Computed values

An O atom (bonded to 2 In and 1 Ga at 1.88 to 2.11 Å) in low-density a-InGaZnO<sub>4</sub> (ρ = 4.75 g/cm³) (no defects, quench #7) was studied in r2SCAN (remark: such values missed their lab check; a learned potential made the glass), where its quadrupole coupling C_Q of ¹⁷O equals 5.33 MHz and its field-gradient asymmetry η equals 0.30.